Calculated properties

formula, space group, system, method, remark, result
α-cristobalite SiO2(101) surface with 4.9 NH2/nm², -, "band of the bend of NH bonded to Hf and Si (one mode per cell) at the reacting site after the step N-H* + HfCl4 → N-HfCl3* + HCl, 1.6 nm² cell", rev-vdW-DF2, not checked against measurements; one of several forms of this termination; the product may have lower forms, infrared intensity per cell for polarization perpendicular to the surface 86 km/mol
IGZO, "P2/m, no. 10", "Zn-vacancy pair (Zn_Ga–V_O), with its cations ordered, on the O site with 2 Ga + 2 Zn neighbours at a mean 1.99 Å, net spin 1 μB at charge 0 and 0 μB at charge -1", HSE06 + one-dimensional multiphonon theory, "one charge is never the lowest (negative U); other routes probably dominate; such values missed their lab check badly, and real capture can be far faster", "direct multiphonon-emission cross section for valence-band hole capture at room temperature, q = -1 1.9e-23 cm²; direct multiphonon-emission cross section for valence-band hole capture at 450 K, q = -1 3.9e-22 cm²; direct multiphonon rate coefficient for hole capture at room temperature into the defect with initial charge q = -1 1.5e-16 cm³/s; thermal activation energy of σp near 300 K, hole capture by the defect in charge state -1 0.18 eV"
decomposition of surface-bound CHCHCHCHCH to surface-bound CHCHCHCHC and hydrogen adatom on Ru(10-11), -, -, rev-vdW-DF2, this method missed its lab check, forward activation barrier from the adsorbed reactant 0.24 eV
HfO2 (Pca2₁), -, "clamped to the polar phase's (001) plane at +2% biaxial strain, in its own lowest orientation", PBEsol, not checked against measurements, "shortest axis of the pseudocubic unit cell 4.957 Å; pseudocubic lattice parameter bpc, with apc ≤ bpc ≤ cpc 5.118 Å; longest pseudocubic lattice constant 5.333 Å"